DFT results

Compound, Symmetry, System, Method, Remark, Result
Fe3RhCo2, Pmma, -, MACE-MPA-0 (machine-learned potential), without LO-TO splitting, top zone-centre optical mode 281 cm⁻¹
AlGaSe₃, R32, -, GGA-PBE, -, ΔHf -0.58 eV per atom
Ta3NbO10, Pmm2, +2% biaxial strain in the (100) plane, GGA-PBE, -, average electron effective mass 0.61 m_0
AlGa₂InO₆, R3, +2% uniaxial strain along [0001], mBJ, -, computed minimum direct band gap 4.283 eV
CN₄Ti₅, Immm, -2.4% uniaxial strain along [001], CHGNet 0.3.0 (machine-learned potential), -, E_strain 3.820 meV/atom; uniaxial stress σ (positive in tension) -5.159 GPa
MoReSe₉W, P3m1, -, r²SCAN, -, crystallographic density Dx 5.259 g/cm^3; avg. NN distance rNN 2.291 Å; unit-cell parameter a 6.894 Å; lattice parameter c 9.027 Å; mean Se-site bond distance (CN = 2) 2.578 Å
AlGa₄In₂ScSe₁₂, P1, +1.5% biaxial strain in the (010) plane, RPBE, doubtful: it includes the strain energy of another functional's geometry, E_strain -4.119 meV/atom
Hf₂Se₃Te, P3m1, -, optB88-vdW, doubtful: it includes the strain energy of another functional's geometry, ΔHf -1.09 eV per atom
GeNbSi₅W₂, Cm, -, WC, -, electronic density of states near the Fermi level (within about 0.2 eV) 0.267 states/eV per atom
fluorite cadmium fluoride, -, "-4.5% uniaxial strain along [110], other dimensions held", GGA-PBEsol, -, avg. NN distance rNN 2.280 Å; minimum distance from F to its nearest neighbors 2.280 Å; maximum first-shell F–neighbour separation r_max 2.324 Å
bcc indium, -, -, GGA-PBEsol, -, electronic density of states near the Fermi level (within about 0.2 eV) 0.450 states/eV per atom; average band velocity magnitude at EF 15.40 10⁵ m/s; stiffness matrix element C11 42.49 GPa; stiffness matrix element C12 45.37 GPa; stiffness matrix element C44 12.17 GPa
Ba₃HfO₉Ti₂, Pmm2, -1.6% uniaxial strain along [010], GGA-PBEsol, -, average electron effective mass 0.74 m_0